Simulation summary

Within r²SCAN0, Sb-site Ge in Al3PAsSb (P3m1, no. 156) (under +2.4% of biaxial strain in the (0001) plane (on the ordered crystal's own axes), 1 in 4) (remark: doubtful) is found to have a net μ_spin per cell of 0.000 Bohr magnetons and a maximum spin magnetic moment on a single atom of 0.000 Bohr magnetons. Within r²SCAN, substitutional Rh in gold (Fm-3m, no. 225) (1 in 27) is found to have a cell parameter a of 4.113 Å, an average of the 12 shortest interatomic distances from the doping site of 2.881 Å and a volumetric strain based on volume per atom of -0.752 %. Bi-site P in Hf6VBi2 (P31m, no. 157) (1 in 6) was studied in r²SCAN, where its cell parameter a equals 7.696 Å, its cell length c equals 3.752 Å, its average of the 9 shortest interatomic distances from the doping site equals 2.845 Å and its volumetric strain based on volume per atom equals -2.873 %. The (100) surface of MgHf2In3 (Cmmm) (6.2 Å film) was studied in BEEF-vdW, where its work function φ equals 4.2 eV.